Calculations on a sheet of NaLiNb2Br12 (space group Pc) (2 layers) with HSE06@PBE yield a calculated bandgap energy of 2.77 eV.